GGA-PBEsol run on tetragonal Li2MgZrO4 (I-4m2) finished: theoretical E_g (direct) = 3.276 eV
rev-vdW-DF2 run on tetragonal HfZr2N3 (001) (I4/mmm), film thickness 20.6 Å finished: E_surf = 1.9 J/m^2
PET-MAD-S 1.6 (machine-learned potential) run on rhombohedral PdAu (R-3m) finished: volume per atom = 16 A^3/atom
r²SCAN run on trigonal HfZrCN (P3m1) finished: D(E) averaged from about 0.4 eV below to about 0.4 eV above E_F = 0.289 states/eV per atom
r2SCAN+D3(BJ) run on orthorhombic SiP (Cmc21) finished: hole effective mass (harmonic mean over directions) = 0.786 m_0
GGA-PBE run on trigonal Hf2TiC3 (10-10) (P-3m1), film thickness 11.2 Å finished: average nearest-neighbor distance ⟨d_NN⟩ = 2.155 angstrom, height difference between the highest and lowest nuclei in the film = 9.924 angstrom, shortest nearest-neighbor distance = 2.038 angstrom
r²SCAN run on trigonal Al2BP3 (P3m1), selenium incorporated on the phosphorus sublattice (SeP) (next to 4 Al), doped with 16.7% selenium finished: cell parameter a = 3.610 angstrom, unit-cell parameter c = 9.416 angstrom, average distance from the impurity site to the 4 nearest atoms = 2.473 angstrom, relative change in mean atomic volume = 0.765 %
MACE-MPA-0 (machine-learned potential) run on tetragonal RuCoGa2 (110) (P4/mmm), film thickness 4.1 Å finished: E_surf = 1.5 J/m^2
GGA-PBEsol run on InN (indium nitride), (110) slab, ≈8-Å-thick layer finished: cell parameter a = 3.290 angstrom, cell parameter along the b axis = 4.653 angstrom, average nearest-neighbor distance ⟨d_NN⟩ = 2.260 angstrom, out-of-plane distance between the outermost atoms = 6.513 angstrom
r²SCAN run on monoclinic Ti5SnN6 (C2/m), neutral missing titanium atom (VTi) (site 3 of 3), 24-atom supercell, referenced to the pure elements finished: defect formation enthalpy ΔH_f = 2.3 eV
SevenNet-l3i5 (machine-learned potential) run on monoclinic Ni2PAsS2 (P2_1) finished: volume per atom = 15 A^3/atom
GGA-PBEsol run on orthorhombic GeSe2 (germanium diselenide) (Fdd2), (010) facet, film thickness 21.6 Å finished: E_surf = 0.3 J/m^2
r²SCAN run on rhombohedral ordered Mg0.5Hg0.5S (R3m), neutral magnesium-on-mercury antisite defect (MgHg), 28-atom supercell, referenced to the pure elements (remark: doubtful: it includes the strain energy of another functional's geometry) finished: defect formation enthalpy ΔH_f = -2.9 eV
GGA-PBEsol run on orthorhombic GeSi2N4 (Imma), carbon incorporated on the nitrogen sublattice (CN) (next to 1 Ge and 3 Si), 1/16 substitution (remark: doubtful) finished: cell spin magnetic moment = 0.455 μB, maximum site-projected spin moment = 0.111 μB
DFT-LDA run on hexagonal Ge3C (10-10) (P6_3mc), film thickness 12.5 Å finished: D(E) averaged from about 0.2 eV below to about 0.2 eV above E_F = 0.252 states/eV per atom
MACE-MPA-0 (machine-learned potential) run on orthorhombic Sc5InN6 (Cmmm) finished: E_f = -1.6 eV per atom